First-principles data

r2SCAN + Kubo-Greenwood on PBEsol geometries gives O atoms dispersed at random in the lattice interstices of hexagonal VSi2 (P6222) (3.2 per 100 lattice sites, begun with parallel moments, atoms at rest, averaged over directions, two spin channels in parallel) (remark: not checked against measurements; spin mixing could raise it; the host has few or slow carriers, so it may be off severalfold; the interstitials may not be on their most stable site; another site could change it twofold or more; this functional tends to overestimate metals' moments) a residual resistivity of 153 μΩ cm and a residual resistivity per defect concentration of 48 μΩ cm per % of sites.
r2SCAN + Kubo-Greenwood on PBEsol geometries gives randomly placed Sb atoms on Si sites in NiSi (Pnma) (12.0 per 100 lattice sites, or 24% of the Si sites, atoms at rest, averaged over directions) (remark: a cell changed shape, which a film might not allow) a residual resistivity of 53.1 μΩ cm and a residual resistivity per defect concentration of 4.4 μΩ cm per % of sites.
PBEsol + Kubo-Greenwood gives randomly placed Re atoms on Al sites in Al (Fm-3m) (12.0 per 100 lattice sites, atoms at rest, averaged over directions) a residual resistivity of 92.6 μΩ cm and a residual resistivity per defect concentration of 7.7 μΩ cm per % of sites.
LDA + Kubo-Greenwood on PBEsol geometries predicts that tin atoms randomly occupying silicon lattice sites in orthorhombic TiSi2 (Fddd) (2.9 per 100 lattice sites, or 4% of the Si sites, atoms at rest, averaged over directions) (remark: the extrapolation to zero broadening is over 20% unsure; may be somewhat high, as the method gives the perfect crystal a resistivity too) has a residual resistivity of 7.3 μΩ cm and a residual resistivity per defect concentration of 2.6 μΩ cm per % of sites.
r2SCAN + Kubo-Greenwood on PBEsol geometries predicts that molybdenum atoms randomly occupying nickel lattice sites in cubic AlNi (Pm-3m) (6.1 per 100 lattice sites, or 12% of the Ni sites, atoms at rest, averaged over directions) has a residual resistivity of 66.2 μΩ cm and a residual resistivity per defect concentration of 11 μΩ cm per % of sites.
r2SCAN + Kubo-Greenwood on PBEsol geometries gives randomly placed interstitial F atoms in Al3Zr (I4/mmm) (D023 structure, 5.8 per 100 lattice sites, atoms at rest, averaged over directions) (remark: not checked against measurements) a residual resistivity of 92.0 μΩ cm and a residual resistivity per defect concentration of 16 μΩ cm per % of sites.
r2SCAN + Kubo-Greenwood on PBEsol geometries gives tantalum atoms randomly occupying zirconium lattice sites in cubic ZrN (Fm-3m) (2.9 per 100 lattice sites, or 6% of the Zr sites, atoms at rest, averaged over directions) (remark: spin-orbit coupling, which is left out, could raise it) a residual resistivity of 2.8 μΩ cm and a residual resistivity per defect concentration of 0.97 μΩ cm per % of sites.
PBEsol + Kubo-Greenwood gives randomly placed Ir atoms on Rh sites in Rh (Fm-3m) (5.8 per 100 lattice sites, atoms at rest, averaged over directions) (remark: the extrapolation to zero broadening is over 20% unsure; may be somewhat high, as the method gives the perfect crystal a resistivity too; spin-orbit coupling, which is left out, would probably raise it) a residual resistivity of 1.2 μΩ cm and a residual resistivity per defect concentration of 0.21 μΩ cm per % of sites.
r2SCAN + Kubo-Greenwood on PBEsol geometries gives zirconium atoms randomly occupying tungsten lattice sites in cubic W (Im-3m) (3.0 per 100 lattice sites, atoms at rest, averaged over directions) (remark: the extrapolation to zero broadening is over 20% unsure; spin-orbit coupling, which is left out, would probably raise it) a residual resistivity of 3.9 μΩ cm and a residual resistivity per defect concentration of 1.3 μΩ cm per % of sites.
r2SCAN + Kubo-Greenwood on PBEsol geometries predicts that O atoms dispersed at random in the lattice interstices of trigonal Al3Ni2 (P-3m1) (6.0 per 100 lattice sites, begun near sites of Ni, with those atoms pushed between the sites instead, atoms at rest, averaged over directions) (remark: not checked against measurements; not fully relaxed) has a residual resistivity of 112 μΩ cm and a residual resistivity per defect concentration of 19 μΩ cm per % of sites.
LDA + Kubo-Greenwood on PBEsol geometries gives silver atoms randomly occupying ruthenium lattice sites in hexagonal Ru (P63/mmc) (12.0 per 100 lattice sites, atoms at rest, averaged over directions) a residual resistivity of 48.2 μΩ cm and a residual resistivity per defect concentration of 4.0 μΩ cm per % of sites.
LDA + Kubo-Greenwood on PBEsol geometries predicts that randomly placed Ta atoms on Mo sites in Mo (Im-3m) (12.0 per 100 lattice sites, atoms at rest, averaged over directions) (remark: the extrapolation to zero broadening is over 20% unsure; spin-orbit coupling, which is left out, would probably raise it) has a residual resistivity of 4.0 μΩ cm and a residual resistivity per defect concentration of 0.33 μΩ cm per % of sites.